{"formula": "ordered Al2P0.5Sb0.5Bi(11-20)", "sg": "P3m1, No. 156", "case": "10.8 Å slab", "xc": "r2SCAN", "ionization energy [eV]": 4.78}
{"formula": "Cu3In2AlO6", "sg": "P-3m1", "case": "neutral Al vacancy, 48-atom cell, from the pure elements", "xc": "MACE-MPA-0 (machine-learned potential)", "ΔEf [eV]": 7.58}
{"formula": "WIrO4(1 0 0)", "sg": "P-421m, No. 113", "case": "9.2 Å slab", "xc": "PBE", "E_vac − E_CBM [eV]": 5.05}
{"formula": "InGa2P3", "sg": "P3m1", "case": "(11-20) surface, 5.9 Å film", "xc": "HSE06@PBE", "E_vac − E_CBM [eV]": 4.65}
{"formula": "Co2GeSi", "sg": "P21", "case": "neutral Co vacancy (next to 6 Co, 3 Ge and 4 Si), 32-atom cell, from the pure elements", "xc": "PBE", "remark": "doubtful: it includes the strain energy of another functional's geometry", "ΔEf [eV]": 0.91}
{"formula": "Na2HCl", "sg": "R-3m", "case": "(11-20) surface, 3.7 Å film", "xc": "PBEsol", "separation of the film's two opposite outermost atomic planes [Å]": 2.403, "shortest interatomic contact [Å]": 2.152}
{"formula": "ordered MoSSe0.5Te0.5", "sg": "P3m1, No. 156", "case": "P_{Te}, 1 of 4 replaced", "xc": "PBE+D3(BJ)", "remark": "doubtful", "net spin magnetic moment per cell [μ_B]": 0.001, "highest spin magnetic moment among all atomic sites [μ_B]": 0.000}
{"formula": "CrI2", "sg": "Cmc21, No. 36", "case": "ultrathin sheet, 1-layer slab", "xc": "PBE+D3(BJ)", "E_vac − E_CBM [eV]": 4.25}